{"compound": "reaction SiH₂I₂* → SiH₂I* + I* on Si-terminated tetragonal MoSi₂(112) precovered with 1.8 C₆H₆ per nm²", "system": "cell cross-section 1.65 nm^2", "method": "harmonic transition-state theory on r2SCAN+rVV10//rev-vdW-DF2", "remark": "the same calculation in rev-vdW-DF2 missed its lab check on clean surfaces' barriers; an adsorbed state may be short-lived", "log₁₀(k_−1/s⁻¹), reverse step, per site with θ = 1 for each reacting adsorbate, T = 300 °C": -1.4}
{"compound": "amorphous In-Ga-Zn oxide (In:Ga:Zn = 3:2:1)", "system": "O atom (bonded to 3 In and 1 Ga; 3.15 Å from the defect) at an O vacancy (charge +2; the missing O was bonded to 4 In; nearest metals In at 2.2 Å, In at 2.4 Å, In at 2.5 Å, In at 2.5 Å and In at 3.0 Å)", "method": "HSE06 on r2SCAN geometries", "remark": "such values missed their lab check; a learned potential made the glass", "nuclear quadrupole coupling constant C_Q of ¹⁷O [MHz]": -2.12}
{"compound": "diamond cubic silicon", "system": "defect pair of a substitutional As atom and a substitutional Pt atom, most stable geometry for each charge state", "method": "DD-r2SCAN", "remark": "the spin is unsure", "lowest diagonal component of the elastic dipole tensor in its principal axes, for charge state -1 and a Fermi level at the valence band edge (positive if it swells the crystal) [eV]": -10.1, "second-largest principal value of the elastic dipole tensor P_ij at q = -1 with the Fermi level at the valence band edge (positive sign for expansion) [eV]": 4.7, "maximum principal elastic dipole, charge -1, E_F − E_VBM = 0 (positive for expansion) [eV]": 6.2}
{"compound": "hydroxylated m-HfO₂(001) slab carrying 7.6 bridging OH groups per square nanometre", "system": "reaction O-AlMeCl* + H2O → O-AlCl(OH)* + CH4 (co-reactant's ligand exchange; following O-H* + AlMe2Cl → O-AlMeCl* + CH4; the grafted Al is bonded to two O and one OH of the surface), slab area 1.06 nm² per cell", "method": "transition-state theory on HSE06-D3(BJ)//r2SCAN+rVV10", "remark": "r2SCAN+rVV10 missed its lab check on barriers; the barrier may be largely the molecule's release from another site", "decadic logarithm of the unimolecular rate constant (s⁻¹) for reaction of the adsorbed complex at 400 °C": 5.2}
{"compound": "monoclinic ZrO₂(1̄11) with a hydroxylated surface: terminal OH 2.3 nm⁻², bridging OH 2.3 nm⁻², H₂O 2.3 nm⁻²", "system": "reaction O-H* + InMe3 → O-InMe2* + CH4 (first ligand exchange), periodic surface cell, 1.33 nm²", "method": "r2SCAN+rVV10", "QTAIM (Bader) charge of the reacting H atom at the transition state [e]": 0.46, "QTAIM (Bader) charge of the reacting In atom at the transition state [e]": 1.42, "QTAIM (Bader) charge of the reacting C atom at the transition state [e]": -0.46}
{"compound": "SiH2Cl2 adsorbed on Si-terminated C54-TiSi2(111) precovered with 3.9 (Cp) per nm²", "system": "cell cross-section 1.82 nm^2", "method": "rev-vdW-DF2", "remark": "this method missed its lab check on clean surfaces; an adsorbed state may be short-lived; the layer has a lower arrangement that the search missed; the clean surface's cell may differ in width; it binds differently on the clean surface", "change in adsorbate binding energy from the clean surface (positive = weakened, negative = strengthened) [eV]": 0.11}
{"compound": "In-Zn-O in the amorphous phase (In:Zn at. ratio 1:2)", "system": "O atom (bonded to 3 In and 1 Zn; 2.97 Å from the defect) at interstitial H (charge -1; as H on metal; nearest metals Zn at 1.9 Å, In at 1.9 Å, Zn at 1.9 Å, Zn at 3.2 Å and Zn at 3.2 Å)", "method": "LAK on r2SCAN geometries", "remark": "such values missed their lab check; a learned potential made the glass; usually not the lowest form at this charge; includes a lasting rearrangement of the glass", "nuclear quadrupole coupling constant C_Q of ¹⁷O [MHz]": 3.25}
{"compound": "amorphous La2Si2O7", "system": "reaction Si-O + H2 → Si-H + H-O of one molecule with one Si-O bond, at one 1.63 Å bond picked as typical, with the attacked Si bonded to 4 O, and the leaving O to 1 Si and 2 La at angles of 103° and 134° to the bond", "method": "transition-state theory on r2SCAN+rVV10", "remark": "not checked against measurements; a learned potential made the glass; other bonds change too; may be several orders of magnitude too high; the search is unsure in glasses with a metal; the highest of 2 saddles; no tunnelling or back reaction", "log10 of the reaction rate per bond in s⁻¹ at 25 °C, in equilibrium with the gas at 1 bar": -38.5}